{"formula": "Ge:Ga (N_Ga = 10^20.41 cm⁻³, T_growth = 900 °C)", "xc": "Our DFT code (r2SCAN)", "log10 of the free hole concentration p in cm⁻³": 20.41, "acceptor ionisation energy [eV]": 0.00847}
{"formula": "Al-doped 4H-SiC (N_Al = 10^18.9 cm⁻³, T_growth = 2200 °C, anion share = 0.8)", "xc": "Our DFT code (r2SCAN)", "log10 of the free hole concentration p in cm⁻³": 18.16, "log10 dopant solubility [cm^-3]": 20.62, "supersaturation in energy terms [eV]": -1.48}
{"formula": "SnSe doped to 10^19.77 cm⁻³ with sodium and grown at 590 °C with the anion chemical potential a fraction 1 of the way from the anion-poor to the anion-rich limit", "xc": "VASP (PBEsol with hybrid band edges)", "log10 of the free hole concentration p in cm⁻³": 19.80, "decimal logarithm of the compensation charge density in cm⁻³": 15.59, "supersaturation in energy terms [eV]": -0.190}
{"formula": "ZnTe doped to 10^19.3 cm⁻³ with arsenic and grown at 1000 °C with the anion chemical potential a fraction 0 of the way from the anion-poor to the anion-rich limit", "xc": "Our DFT code (r2SCAN)", "log10 of the free hole concentration p in cm⁻³": 19.30, "supersaturation in energy terms [eV]": -0.597}
{"formula": "SnS, doped with 10^18 cm⁻³ Na, grown at 300 °C with anion share 1 and 10^−2 bar of hydrogen, annealed at 250 °C", "xc": "HSE (33% exact exchange) defect energies in mass action", "remark": "hydrogen from H2 or its compound with the anion, whichever gives it the lower chemical potential", "log10 of the free hole concentration p in cm⁻³": 18.22, "supersaturation in energy terms [eV]": -0.209}
{"formula": "WSe2 doped to 10^20 cm⁻³ with niobium and grown at 1100 °C with the anion chemical potential a fraction 0.3 of the way from the anion-poor to the anion-rich limit", "xc": "VASP (PBEsol)", "log10 of the free hole concentration p in cm⁻³": 20.00, "acceptor ionisation energy [eV]": 0.0789, "log10 dopant solubility [cm^-3]": 21.23, "supersaturation in energy terms [eV]": -0.766}
{"formula": "WS2 doped to 10^17 cm⁻³ with niobium and grown at 900 °C with the anion chemical potential a fraction 0 of the way from the anion-poor to the anion-rich limit", "xc": "Our DFT code (r2SCAN)", "log10 of the free hole concentration p in cm⁻³": 16.80, "supersaturation in energy terms [eV]": -1.17}
{"formula": "GaSe doped to 10^18.5 cm⁻³ with beryllium and grown at 900 °C with the anion chemical potential a fraction 0.7 of the way from the anion-poor to the anion-rich limit", "xc": "Our DFT code (r2SCAN)", "log10 of the free hole concentration p in cm⁻³": 17.44, "acceptor ionisation energy [eV]": 0.178, "log10 dopant solubility [cm^-3]": 18.32, "supersaturation in energy terms [eV]": 0.0694}
{"formula": "Si:Ga (N_Ga = 10^20.55 cm⁻³, T_growth = 1200 °C)", "xc": "VASP (PBEsol with hybrid band edges)", "log10 of the free hole concentration p in cm⁻³": 20.53, "supersaturation in energy terms [eV]": 0.312}